Crystal & Symmetry & Case & Functional & Remark & Result \\
\hline
β-Ga2O3 & C2/m & C on O's site next to a vacancy of O, on the O site with 4 Ga neighbours at a mean 2.01 Å and the O site with 3 Ga neighbours at a mean 1.87 Å, net spin 1 μB at charge -1 and 0 μB at charge -2, in a metastable form at charge -1 & HSE06 & one charge is never the lowest (negative U) & mass-weighted displacement ΔQ between the charge states (-1/-2) 2.37 amu^½ Å; largest displacement of an atom between the charge states (-1/-2) 0.15 Å \\
amorphous In-Ga-Zn oxide (In:Ga:Zn = 4:2:3) & - & nearest metal to an H on metal at interstitial H (charge -1) & HSE06 on r²SCAN geometries & such values missed their lab check; a learned potential made the glass; some sites include a lasting rearrangement of the glass; most sites probably have a lower form & size of the quadrupole coupling C_Q of ⁶⁷Zn (mean over 8 sites where that is Zn) 21.2 MHz; size of the quadrupole coupling C_Q of ⁶⁷Zn (lowest of 8 sites where that is Zn) 9.7 MHz; size of the quadrupole coupling C_Q of ⁶⁷Zn (highest of 8 sites where that is Zn) 34.3 MHz; scatter (1σ) of the size of the quadrupole coupling C_Q of ⁶⁷Zn (over 8 sites where that is Zn) 7.2 MHz; size of the quadrupole coupling C_Q of ⁶⁷Zn (mean over the 5 sites where it's bonded to 3 O and 1 H) 23.7 MHz \\
gaseous As(iPr)3 & - & name: triisopropylarsine & binary-encounter-Bethe (BEB) theory on G0W0 levels//ωB97X-D3(BJ) & not checked against measurements & total electron-impact ionization cross section at 70 eV 31.9 Å²; total electron-impact ionization cross section at 100 eV 30.5 Å²; total electron-impact ionization cross section at 200 eV 23.6 Å²; total electron-impact ionization cross section at 500 eV 13.5 Å²; total electron-impact ionization cross section at 1000 eV 8.13 Å² \\
bilayer of GaSe-type GaInSe2 (Se-In-Ga-Se from the bottom) on SnSe2 in AbC AbbA stacking & - & registry given bottom first, anions in caps, strained to a shared lattice constant a & HSE06-D3(BJ) on r²SCAN+rVV10 geometries & not checked against measurements & electrostatic potential step (vacuum above minus below) 311.1 mV \\